DFT results

Formula, Space group, Case, Method, Remark, Result
Pt₂Ge(0 0 1) surface, No. 139, -, RPBE, "on (001), next to Ge and Pt", dissociative adsorption barrier of gas-phase O₂ (RPBE) 0.81 eV; E_TS for O₂ dissociation in RPBE 0.81 eV; DFT-RPBE energy of side-by-side O₂ dissociation products -0.40 eV
K2PtAu3, R-3m, (10-11) surface, RPBE, "on (10−11), next to Au, K and Pt", dissociative adsorption barrier of gas-phase O₂ (RPBE) 0.02 eV; dissociation barrier of adsorbed O₂ (RPBE) 0.72 eV; E_TS for O₂ dissociation in RPBE 0.02 eV; DFT-RPBE energy of side-by-side O₂ dissociation products -0.64 eV